According to CCSD(T)//ωB97X-D3(BJ), gaseous RhCl(NH2) (name: amidochlororhodium) (remark: not checked against measurements; a ground state's spin is unsure; spin-contaminated) has a vertical IE of 8.91 eV and a vertical electron affinity EA_v of 1.92 eV.

At the CCSD(T)//ωB97X-D3(BJ) level, gaseous Ti(O)H (name: hydridooxotitanium) (remark: not checked against measurements) shows a vertical IE of 7.80 eV, an adiabatic ionization energy of 7.48 eV, a vertical electron affinity EA_v of 1.07 eV, an adiabatic electron affinity EA_ad of 1.17 eV and an anion vertical electron detachment energy (VEDE) of 1.17 eV.